formula, space group, functional, mean hole effective mass mh* [m_0]
Al₅C₆Lu₃, #157, "r2SCAN+rVV10, averaged at 300 K", 0.59
AuH₂Li₃O₂, #59, "r2SCAN+D4, averaged at 300 K", 0.54
IrSnTa, #216, "r2SCAN+rVV10, averaged at 300 K", 0.758
Ag₂FeGaS₄, #82, "r2SCAN+rVV10, averaged at 300 K", 3.68